Calculated properties

- Ba2InBi (Amm2, no. 38), applied [100]–[001] shear of +1.2%: PET-OMAD-S (machine-learned potential) strain energy E_s 0.127 meV atom⁻¹, σ_shear 0.088 GPa
- AlBAs2 (R3m, no. 160): PW91 computed E_g^dir 0.451 eV
- SiSn (C2/c), +1% biaxial strain in the (001) plane, other dimensions held: r2SCAN meta-GGA strain energy E_s 2.504 meV atom⁻¹, avg. in-plane stress (+ = tension) 1.460 GPa
- ThB12 (Fm-3m, no. 225), -1.2% biaxial strain parallel to (111): GGA-PBEsol density of states within about 0.4 eV of the Fermi energy 0.126 states/eV per atom, strain energy E_s 4.871 meV atom⁻¹, avg. in-plane stress (+ = tension) -7.832 GPa